PBE0-1/3 gives γ-P3N5 [Imm2] (at 16 GPa) a computed smallest direct gap of 6.160 eV.
r²SCAN gives In2AuNi [P-3m1, #164] a density of states within about 0.2 eV of the Fermi level of 0.402 states/eV per atom and a mean Fermi velocity of 8.940 10⁵ m/s.
GGA-PBEsol gives Cs5HBr2F2 [C2/m, #12] a shear modulus (Hill average) of 6.51 GPa, a Young's modulus (Hill average) of 16.80 GPa, a highest zone-centre vibration of the computed cell of 579.2 cm⁻¹, a Poisson's ratio (Hill average) of 0.290, a longitudinal speed of sound in a polycrystal of 2.304 km/s and a transverse speed of sound in a polycrystal of 1.252 km/s.
LDA predicts that Ca3CdO4 [Pmmm] (-1.5% biaxial strain in the (001) plane) has a computed band gap of 2.2 eV.
HSE12 gives elpasolite CuKCs2F6 a lowest optical phonon at the zone centre (negative if imaginary) of 64.85 cm⁻¹.
r²SCAN gives SrCaBi2F10 [C2] a mean electronic relative permittivity of 2.852 and a long-wavelength refractive index (mean over directions) of 1.689.
r²SCAN gives SnSi3 [R-3m] (+3% biaxial strain in the (0001) plane, other dimensions held) an energy relative to the unstrained cell of 23.62 meV/atom and a mean in-plane stress, positive in tension of 4.997 GPa.
GGA-PBEsol predicts that ZrTi4C4 [I4/m, #87] has a density of states within about 0.2 eV of the Fermi level of 0.301 states/eV per atom, a shear modulus (Hill average) of 155.9 GPa, a Young's modulus (Hill average) of 375.8 GPa, an elastic constant C11 of 433.2 GPa, an elastic constant C12 of 86.40 GPa and an elastic constant C13 of 95.46 GPa.
GGA-PBEsol gives CdRu3SiGe [I4/mmm, #139] (in the Ru3ZnSiGe lattice) (remark: without LO-TO splitting) a highest zone-center phonon frequency of 376 cm-1.
HSE predicts that SrZnIn [C2/m] has a computed band gap of 0.0 eV.
LDA gives ScTiAu2 [Pmma] (remark: doubtful: it includes the strain energy of another functional's geometry) a formation energy of -0.6 eV/atom.
LDA predicts that ZnSnS2 [R-3m, #166] has a computed band gap of 0.0 eV.